First-principles data

Task: estimate the r²SCAN result for Sc5Al intermetallic (#65).
Answer: net spin moment 0.00 μB/atom

Task: estimate the r²SCAN result for ordered Hf0.5Ti0.5N (#123).
Answer: net spin moment 0.00 μB/atom

Q: What does r²SCAN+rVV10 give for Ag3SbTe3 (#62)?
A: The net spin moment is 0.00 μB/atom.

Q: What does r²SCAN+U give for alpha-manganese molybdate?
A: The net spin moment is 0.00 μB/atom.

Q: What does r²SCAN give for Ca7NbSi2N9 (#2)?
A: The net spin moment is 0.00 μB/atom.

Task: estimate the r²SCAN result for chalcopyrite NaPN2.
Answer: net spin moment 0.00 μB/atom

Task: estimate the r²SCAN result for the zirconium niobium carbide Zr2NbC3 (#62).
Answer: net spin moment 0.00 μB/atom

Q: What does r²SCAN give for Mn3Pd12Ga (P4/mmm) (remark: the magnetic order is undecided)?
A: The net spin moment is 0.93 μB/atom.

Q: What does r²SCAN give for the zirconium tantalum nitride Zr2TaN3 (#139)?
A: The net spin moment is 0.00 μB/atom.

Task: estimate the r²SCAN result for V3AsTe3 (P63/m).
Answer: net spin moment 0.00 μB/atom

Task: estimate the r²SCAN result for CrSi23O48 (#5) (remark: the magnetic order is undecided).
Answer: net spin moment 0.03 μB/atom

Q: What does r²SCAN give for the strontium iron iridium oxide Sr2FeIrO6 (#2)?
A: The net spin moment is 0.70 μB/atom.

Q: What does r²SCAN give for HfZrCoAs (P21/m)?
A: The net spin moment is 0.00 μB/atom.

Task: estimate the HSE result for yttrium(III) selenide (#70).
Answer: net spin moment 0.00 μB/atom

Task: estimate the HSE result for CdGe2O5 (Cmcm).
Answer: net spin moment 0.00 μB/atom

Q: What does r²SCAN give for LiV72Ge23N24 (Fmm2) (remark: the magnetic order is undecided)?
A: The net spin moment is 0.01 μB/atom.